Calculated properties

crystal & space group & case & functional & remark & result \\
\hline
monoclinic hafnia & P2_1/c, No. 14 & (C_O–V_O) defect complex, charge +1, spin 1/2, on the O site with 4 Hf at a mean 2.20 Å and the O site with 3 Hf at a mean 2.08 Å, about C1 symmetry, nucleus: O with 3 Hf at 2.01 to 2.17 Å, 3.03 Å from the atom with the most spin & PBEsol on HSE06 geometries & this charge is never the stable one & isotropic ¹⁷O hyperfine coupling a -3.27 MHz; axial ¹⁷O hyperfine coupling b (A∥ = a + 2b) -4.41 MHz; quadrupole coupling eQVzz/h of ¹⁷O 0.64 MHz; net spin on the atom (in its Voronoi cell) 0.027 electrons \\
2H-WS2 & P63/mmc & interstitial As & DD-RSH-CAM & a lower state may be missing; this method missed its lab check & highest stable charge 2 e; lowest stable charge -1 e \\
first intermediate in the aqueous cleavage of the Si-N bond of Si(OSiH3)2(OH)-NHSiH3 (a cluster model of silicon oxynitride) by water (helped by H3PO4) & - & 3 further explicit waters, etchant at 1 mol/L, associative path; at this point: adduct & B3LYP-D4/C-PCM & - & Si-N distance (bond to the leaving group) 1.975 Å \\
silicon carbide & P6_3mc, No. 186 & 3SSF(9,3) stacking fault on the (0001) basal plane, 6H polytype, Zhdanov symbol read in the direction of the Si-terminated face & r2SCAN meta-GGA & - & expansion normal to the fault -0.014 Å; step in an electron's potential energy across the fault (going towards the cation face) -0.239 eV \\
lone molybdenum atom on a free-standing one-layer 1H-MoTe2 membrane with one vacant Te column (two Te atoms missing) & - & - & HSE06+rVV10 on r2SCAN+rVV10 geometries & not checked against measurements; the top is a crossing of two electronic states; leaving the opening costs more & barrier to pass through the sheet from where it lands 0.83 eV \\
the gas-phase dissociation WCl3(OH) → WCl3 + OH & - & - & B2GP-PLYP-D3(BJ)//ωB97X-D3(BJ) & not checked against measurements & bond dissociation energy at 0 K 4.23 eV \\
non-crystalline Al2O3 with 7.2 surface OH groups per square nanometer & - & reaction [C6H6N]* + MoOF4 → F* + [C6H6N]MoOF3 at a full inhibitor layer of aniline (bound by aniline + OH* → C6H6N* + H2O; 4.5 per nm²), less one molecule per cell,, slab cell with a surface area of 1.11 nm² & rev-vdW-DF2//r2SCAN+rVV10 & not checked against measurements; one patch of a glass that a learned potential made; the slab has a lower form & reaction energy (from the separated reactants to the separated products) -0.29 eV \\
wurtzite GaN with Y on 33.3% of the cation sites & - & (0001) film at +2% biaxial strain, one quasi-random Ga32Y16N48 cell, uniform polarization reversal through the layered hexagonal structure & r2SCAN+rVV10 & - & spontaneous polarization (half the charge switched along c) 95.3 μC/cm²; mean travel of the anions relative to the cations 1.035 Å; effective charge of an anion over its travel -3.10 e \\